Calculated properties

monoclinic gallium sesquioxide, Au substituting for Ga, at the 4i position with 6 O nearest neighbours at 2.00 Å on average; r²SCAN with HSE06 band edges; zero phonon line (hole capture at charge 0) 2.26 eV; relaxation energy (hole capture at charge 0) 0.98 eV; mean phonon energy (hole capture at charge 0) 46 meV; lower bound on the Huang Rhys factor (hole capture at charge 0) 21.5; classical barrier to nonradiative capture (hole capture at charge 0) 0.42 eV; emission width at 300 K (hole capture at charge 0) 0.59 eV
cubic indium monophosphide in No. 216, Ba substituting for In; HSE06 (remark: a charge may not be stable; not checked against measurements); zero phonon line (electron capture at charge 0) 0.83 eV; relaxation energy (electron capture at charge 0) 0.37 eV; mean phonon energy (electron capture at charge 0) 22 meV; classical barrier to nonradiative capture (electron capture at charge 0) 0.14 eV; emission peak if radiative (electron capture at charge 0) 0.45 eV; emission width at 300 K (electron capture at charge 0) 0.34 eV